DFT results

A surface Si atom (bonded to H and 2 Si, and to S of the adsorbate; 1.4 Å below the adsorbate-free surface's top heavy atom) beside adsorbed atomic S on silicon (100) surface (2×1) whose dimers each carry one hydrogen atom and one OH group, with all the groups on the same side of the row (coverage = 0.85/nm2) was studied in HSE06 ΔSCF on r²SCAN+rVV10 geometries (remark: its lab check passed, but had no case like this; a bond of the surface opens), where its Si 2p3/2 XPS binding energy referred to the vacuum level of the surface before adsorption and calibrated to a single measured peak equals 104.55 eV and its ΔEB(Si 2p3/2) relative to the substrate line equals 0.87 eV.